DFT results

As2 Ba3 Fe2 O5 Sc2 (#139); r2SCAN meta-GGA; density ρ 5.69 g/cm³; energy relative to competing phases -7 meV/atom; atomization energy per atom 5.59 eV/atom
Al1 Co5 (#189); r2SCAN meta-GGA; spin-spiral energy gain over the lowest collinear state 0.0 meV per magnetic atom; share of the cost of twisting the spins removed by exchange frustration 10 %; canting angle from collinear alignment of the spin spiral's closest spins that rotate relative to each other 0.00 degrees; magnitude of the spin-spiral wave vector q 0 ° per nm
Sc2Zr3S5 (P-6m2); r²SCAN+rVV10; G-modulus 84 GPa; E 208 GPa
TiMo2N4 (Cm); r2SCAN meta-GGA; G-modulus 175 GPa; E 429 GPa
As3 In1 Pd3 (#1); r²SCAN+rVV10; theoretical energy gap 0.00 eV
Cu1 Mg1 Zn3 (#8); r2SCAN meta-GGA; density ρ 6.42 g/cm³; energy relative to competing phases 25 meV/atom; atomization energy per atom 2.14 eV/atom; electronic density of states at the Fermi level N(E$_{F}$) 0.24 per eV per atom
Fe1 Pd2 (#70); r2SCAN meta-GGA; cell volume per atom 14.4 A^3/atom
F3 Fe1 (#194); r²SCAN+U; net spin moment 0.00 μ_B/atom